Computed values

## cubic Ag3 Pt1(221) (Pm-3m, No. 221)
r2SCAN results
surface formation energy: 1.23 J m-2

## monoclinic Cu2 Pt1 (P2/m, No. 10)
r2SCAN results
net magnetization: 0.00 Bohr magnetons per atom

## Sc3TlB5 (P-3m1)
r2SCAN results
crystal density: 5.88 g/cm³
signed distance to the hull of all other phases (positive above): 51 meV atom⁻¹
atomisation energy per atom: 5.75 eV/atom
density of states at the Fermi energy: 0.40 per eV per atom

## hexagonal As1 Mo3 Te3 (P63/m, No. 176)
r2SCAN+rVV10 results
shear elastic modulus: 48 GPa
E-modulus: 119 GPa